At the r2SCAN level, Cu replacing Si (Cu(Si)) (14-fold site) in ZrTiGe2Si2 [C2] (1/12 substitution) shows a substitution energy of 1.2 eV.
According to r2SCAN, Bi replacing Ge (Bi(Ge)) in SiGe [P-6m2] (biaxial ε∥ = +0.8% on (0001), doping level 1/18) has a substitution energy of 1.6 eV.
According to PBE, F substituting for O (site 2 of 2) in KIr4O8 [I4/m] (12.5% F) has a density of states within about 0.4 eV of the Fermi level of 0.464 states/eV per atom.
According to PBEsol, SmScIr4 [F-43m] has a formation energy of -0.6 eV/atom.